1. (11-20) In2GaAs2Sb surface [P3m1, trigonal], thickness t = 4.3 Å: PBE computed direct band gap 1.582 eV